DFT results

tetragonal Mg2Ga5 (#139), neutral V_Ga (9-fold site), 28-atom cell, Ga-rich; PET-OMAD-S (machine-learned potential); E_f: 0.97 eV